Computed values

crystal	case	theory	remark	electric quadrupole coupling constant C_Q of the O-17 nucleus [MHz]
a-GaZnO (Ga:Zn = 2:1)	O atom (bonded to 2 Ga; to 2 Ga and 1 Zn without the defect; 1.68 Å from the defect) at interstitial H (charge +1; as a hydroxyl; nearest metals Ga at 2.3 Å, Ga at 2.4 Å, Ga at 2.6 Å, Ga at 3.3 Å and Ga at 3.3 Å)	HSE06 on r2SCAN geometries	such values missed their lab check; a learned potential made the glass	-5.17